Y4GeTe2Se (P2/m) by HSE06 hybrid DFT → theoretical Eg 0.00 eV
Mg2IrPd (P4/mmm) by r2SCAN meta-GGA → theoretical Eg 0.00 eV
Mn4MgS8 (No. 216) by HSE06 hybrid DFT → theoretical Eg 0.00 eV
Cu2Au6Ge (C2/m) by HSE06 hybrid DFT → theoretical Eg 0.00 eV